Formula	Symmetry	System	Theory	Remark	ω_max(Γ) [cm-1]	measured
CaSrO4	I422	+3% uniaxial strain along [001], other dimensions held	PBEsol	without LO-TO splitting	861	-
rutile vanadium dioxide	P4_2/mnm	-	PBEsol	without LO-TO splitting	704	VO2 (low-temperature phase, P21/c): highest zone-centre phonon 710 cm⁻¹ (infrared-active, E perpendicular to a_m, infrared spectroscopy)